RPBE predicts that ordered Mg0.375Zn0.625O (Pm) (Pm chemical order, 42% hetero-pairs) (remark: doubtful: it includes the strain energy of another functional's geometry) has an E_rel (reference: Pm ordering, 46% unlike pairs) of 0.807 meV per atom.
PBE gives Al4AsPSb2 (P1) an E_rel (reference: Pm ordering, 46% unlike pairs) of 5.292 meV per atom.
MACE-MPA-0 (machine-learned potential) predicts that ordered InP0.375As0.625 (Pm) (Pm chemical order, 50% hetero-pairs) has an E_rel (reference: Pm ordering, 46% unlike pairs) of -4.160 meV per atom.
bond-order (force field) predicts that Cd8Se3Te5 (Pm) (Pm order with 50% unlike pairs) has an E_rel (reference: Pm ordering, 46% unlike pairs) of -4.704 meV per atom.